- monoclinic HfO2 (P21/c), Ca on Hf's site next to interstitial H, net spin 1 μB at charge 0 and 0 μB at charge -1: HISS + one-dimensional multiphonon theory with HSE06 coupling (remark: one charge is never the lowest (negative U); the host also self-traps holes; from an extrapolated curve; near or past the s-wave limit, so it only shows fast capture; such values missed their lab check badly, and real capture can be far faster) direct MPE hole capture cross section at room temperature (initial charge -1) 9e-13 cm²
- amorphous In-Ga oxide (In:Ga = 1:5), Ga atom (with a share of the trapped electrons; neighbours O at 1.96, 1.97, 2.00 and 2.05 Å; nearest metal Ga at 2.50 Å; 1.79 Å from the defect) at an O vacancy (charge 0; the missing O was bonded to 3 Ga; nearest metals Ga at 1.4 Å, Ga at 1.8 Å, Ga at 2.2 Å, Ga at 3.4 Å and Ga at 3.4 Å): LAK ΔSCF on r2SCAN geometries (remark: not checked against measurements; a learned potential made the glass) gallium 2p core-level binding energy minus its mean value in the film without defects -0.42 eV
- amorphous In-Zn oxide (In:Zn = 1:1), O atom (bonded to 1 In and 3 Zn; 3.13 Å from the defect) at an O vacancy (charge 0; the missing O was bonded to 4 In; nearest metals In at 1.4 Å, In at 2.0 Å, In at 2.4 Å, In at 2.5 Å and Zn at 3.3 Å): r²SCAN (remark: such values missed their lab check; a learned potential made the glass) ¹⁷O QCC (C_Q) -1.52 MHz, quadrupolar asymmetry parameter ηQ 0.24
- oxygen vacancy with incorporated hydrogen near the interface between amorphous HfO2 and the amorphous InGa3Zn2O8 beneath it, at a depth of 2.0 Å in amorphous HfO2 from interface 1: r²SCAN (remark: one site in one model; includes a wider rearrangement of the stack; a lower structure may be missing; the passivant doesn't stay bonded at the defect; its depth differs with its charge; not checked against measurements) binding energy of H relative to interstitial H at 3.8 Å into the amorphous HfO2, positive for bound, EF at the a-InGa3Zn2O8 VBM -0.29 eV, binding energy (positive if bound) relative to interstitial H 3.8 Å into the amorphous HfO2, Fermi level at mid-gap of amorphous InGa3Zn2O8 -0.29 eV, binding energy of H relative to interstitial H at 3.8 Å into the amorphous HfO2, positive for bound, EF at the a-InGa3Zn2O8 CBM -0.29 eV
- cleavage of the In–P bond by aqueous OH⁻ in the In(OH)2(H2O)-PH2 cluster model of InP, 1 additional explicit water molecule(s), etchant 1 mol/L, hydrolysis pathway: PBE0-D3(BJ)/SMD//B3LYP-D4 (remark: this method missed its lab check; includes the metal's uptake of water; the metal may hold too few waters; with so few waters the separated reactants lie too high, so the etchant seems too reactive) G_rel of the reactant complex (RC) at 25 °C, with the infinitely separated reactants set to zero -54.2 kJ mol⁻¹, free energy of TS1 with respect to the isolated reactants, In-P rupture, 25 °C 58.8 kJ mol⁻¹, Gibbs energy of the intermediate relative to the separated reactants, with the bond broken and no new group other than water on the metal, 25 °C 47.4 kJ mol⁻¹, G(TS2) − G(separated reactants) for H transfer at 25 °C 47.8 kJ mol⁻¹, Gibbs free energy of the product complex relative to the separated reactants at 25 °C -15.2 kJ mol⁻¹
- amorphous indium zinc oxide with an atomic In:Zn ratio of 1:3, O atom (neighbours Zn at 1.94 Å (which has 4 O), Zn at 2.00 Å (3 O), Zn at 2.00 Å (4 O), Zn at 2.13 Å (4 O); 2.59 Å from the defect) at an O vacancy (charge 0; the missing O was bonded to 4 Zn; nearest metals Zn at 1.6 Å, Zn at 1.8 Å, Zn at 1.9 Å, Zn at 2.1 Å and Zn at 3.5 Å), broadening of 1 eV, energy axis shifted so the ZnO peak matches experiment: LAK with a full core hole on r2SCAN geometries (remark: not checked against measurements; a learned potential made the glass) absolute height of the 1st of 3 peaks in the oxygen K-edge absorption spectrum 0.99 Mb, O K-edge XAS peak cross-section (peak 2 of 3) 0.51 Mb, O K-edge NEXAFS cross section at the 3rd of 3 maxima 0.38 Mb
- amorphous indium zinc oxide with an atomic In:Zn ratio of 2:1, In atom (bonded to 6 O; 3.85 Å from the defect) at interstitial H (charge -1; as a hydroxyl; nearest metals In at 2.4 Å, In at 2.7 Å, In at 2.7 Å, In at 3.3 Å and In at 3.4 Å): r²SCAN (remark: not checked against measurements; a learned potential made the glass; it may ionize in a larger cell; metals trap two of the electrons, and in HSE06 such forms are almost never as stable as charge +1; without the cell's charged background, about 0.2 eV higher per unit of positive charge; with the core hole its sign may differ) initial-state In 1s core-level binding energy shift relative to the In average in the defect-free film -0.08 eV, initial-state In 1s core-level binding energy shift relative to the same atom in the defect-free structure 0.09 eV
- interstitial O at the (11-21)[1-100] symmetric tilt grain boundary in hcp Ti, O at one atom per 0.25 nm² of GB, loading along the GB normal at 0 K, no Poisson relaxation, 36-site bicrystal cell, narrowest dimension 5.1 Å, GB separation 13 Å, strain from clean bicrystal length L0, σ > 0 in tension: PBEsol (remark: a lower structure of the boundary may exist; the cell's two boundaries interact; the boundary hardly binds this guest, so it's unlikely to reach this coverage; not fully relaxed) normal stress at 25.5% elongation 17.9 GPa, normal stress at 30% elongation 11.8 GPa